Simulation summary

At the r2SCAN level, Sn2Ca in P-3m1 shows a formation energy of -0.49 eV/atom. At the r2SCAN level, Ga2Au2SeS3 in Cm shows a formation energy of -0.46 eV/atom. According to PET-OMat-S (machine-learned potential), In3Ag4Sn in P-6m2 has a formation energy of 0.04 eV/atom. According to r2SCAN, RuWNbTi in Pmmm has a formation energy of -0.31 eV/atom. At the LAK level, C54 TiGe2 (remark: doubtful: it includes the strain energy of another functional's geometry) shows a formation energy of -0.26 eV/atom. At the HSE06 level, Al2W5 in R-3m shows a formation energy of 0.11 eV/atom. According to LDA, SrAg2GeP in I4mm has a formation energy of -0.48 eV/atom. At the PET-OMAD-S (machine-learned potential) level, GaInPd2Ti2 in P-6m2 shows a formation energy of -0.56 eV/atom. According to r2SCAN+rVV10, WOCl4 in I4 has a formation energy of -1.44 eV/atom. Experimentally, it has a formation enthalpy of -671.1 kJ/mol, or -1.159 eV/atom (298.15 K). According to r2SCAN+SOC, BaRh3B2 in P6/mmm has a formation energy of -0.48 eV/atom. According to r2SCAN, Cd2YPO6 in R-3 has a formation energy of -2.19 eV/atom. According to optB86b-vdW, LuAsO4 in I41/a has a formation energy of -2.53 eV/atom. According to r2SCAN+rVV10, CoCaS2O8 in C2/m has a formation energy of -1.95 eV/atom. According to PBEsol, KBrF2 in P63/mmc has a formation energy of -1.84 eV/atom. At the HSE06 level, Nb6CN2 in P-31m shows a formation energy of -0.93 eV/atom. At the HSE06 level, NbTiSi in Fmmm shows a formation energy of -0.74 eV/atom.